When LiTl₂TiCl₆ (P3̄m1, no. 164) is calculated with PBEsol, the mean atomic volume is 24.4 Å³ per atom.